DFT results

| Compound | Space group | Theory | Elastic constant (C11) [GPa] | Elastic constant (C12) [GPa] | Elastic constant (C44) [GPa] |
|---|---|---|---|---|---|
| cubic MnCoNiIn | F-43m | r2SCAN | 202 | 116 | 108 |